DFT results

Within GGA-PBEsol, Sr2Ir in Fm-3m is found to have a formation enthalpy of 0.0 eV/atom. Within mBEEF, orthorhombic Zr3S in Cmcm (remark: doubtful: it includes the strain energy of another functional's geometry) is found to have a formation enthalpy of -0.8 eV/atom. orthorhombic RbK2I3 in Immm was studied in vdW-DF3-opt1, where its formation enthalpy equals -1.8 eV/atom. tetragonal ScPd7Ga2 in I4/mmm was studied in r2SCAN+SOC (remark: doubtful: it includes the strain energy of another functional's geometry), where its formation enthalpy equals -0.7 eV/atom. Within OFR2, MgCdZr6 in Cmmm is found to have a formation enthalpy of 0.0 eV/atom. Within WC, orthorhombic ScAu3 in Pmmn is found to have a formation enthalpy of -0.7 eV/atom. tetragonal Ca2YZn3 in P4/mmm was studied in HSE (remark: doubtful: it includes the strain energy of another functional's geometry), where its formation enthalpy equals -0.3 eV/atom. Within GGA-PBEsol, orthorhombic Ag2FeSnSe4 in Pmn21 (remark: not the ground state) is found to have a formation enthalpy of -0.2 eV/atom. When Ag2FeSnSe4 (phase not stated) is measured, the formation enthalpy is -251.8 kJ/mol (298 K, first of two phase regions, EMF of galvanic cells). monoclinic Ge3SSeTe in Cm was studied in PET-MAD-S 1.6 (machine-learned potential) (remark: doubtful: it relaxed to a cell whose proportions differ from the given one's by over 8%), where its formation enthalpy equals -0.1 eV/atom. Within HSE, hexagonal Sc2AsSe in P63/mmc is found to have a formation enthalpy of -1.8 eV/atom. Within vdW-DF-cx, tetragonal CrIr2Zn in P4/mmm (remark: doubtful: it includes the strain energy of another functional's geometry) is found to have a formation enthalpy of -0.2 eV/atom. Within PBEsol+D3, cubic Cs2GeBr6 in Fm-3m (remark: doubtful: it includes the strain energy of another functional's geometry) is found to have a formation enthalpy of -1.6 eV/atom. Within MACE-MPA-0 (machine-learned potential), rhombohedral Au3SnBi3 in R-3 is found to have a formation enthalpy of 0.0 eV/atom. A two-dimensional (2D) nanosheet of monoclinic CuNb2Se6 in C2/m (1 monolayer) was studied in optB88-vdW (remark: doubtful: it includes the strain energy of another functional's geometry), where its formation enthalpy equals -0.5 eV/atom. Ag2HPS4 in P1 was studied in PET-OMat-S (machine-learned potential), where its formation enthalpy equals -0.2 eV/atom. Within SCAN+rVV10, YSc4AlN6 in P3m1 (remark: doubtful: it includes the strain energy of another functional's geometry) is found to have a formation enthalpy of -2.0 eV/atom.